Calculated properties

[r2SCAN meta-GGA] Zr6ZnC4 (space group Cmcm, orthorhombic): 4d-projected electron count per Zr site in the occupied bands = 2.9, 3d-projected electron count per Zn site in the occupied bands = 9.9, centre of gravity of the occupied Zn 3d states with respect to the Fermi energy = -7.16 eV, 2p-projected electron count per C site in the occupied bands = 3.3, centre of gravity of the occupied C 2p states with respect to the Fermi energy = -2.78 eV
[r2SCAN meta-GGA] Ca2Pd3AuGa4 (space group P-4m2, tetragonal): 4d-projected electron count per Pd site in the occupied bands = 9.3, centre of gravity of the occupied Pd 4d states with respect to the Fermi energy = -3.47 eV, 5d-projected electron count per Au site in the occupied bands = 9.6, centre of gravity of the occupied Au 5d states with respect to the Fermi energy = -5.27 eV, 4s-projected electron count per Ga site in the occupied bands = 1.3, centre of gravity of the occupied Ga 4s states with respect to the Fermi energy = -6.56 eV
[r2SCAN meta-GGA] Sc3Mn3Al7Si5 (space group P6_3/mmc, hexagonal): 3d-projected electron count per Sc site in the occupied bands = 2.0, centre of gravity of the occupied Sc 3d states with respect to the Fermi energy = -2.50 eV, 3d-projected electron count per Mn site in the occupied bands = 6.2, centre of gravity of the occupied Mn 3d states with respect to the Fermi energy = -1.71 eV, 3p-projected electron count per Al site in the occupied bands = 2.2, centre of gravity of the occupied Al 3p states with respect to the Fermi energy = -4.26 eV
[r2SCAN+rVV10] C32H28Br2CuN4 (space group P-1, triclinic): 2p-projected electron count per C site in the occupied bands = 2.8, carbon 2p band centre (filled states only, valence band top at zero) = -5.24 eV, 4p-projected electron count per Br site in the occupied bands = 5.6, bromine 4p band centre (filled states only, valence band top at zero) = -1.23 eV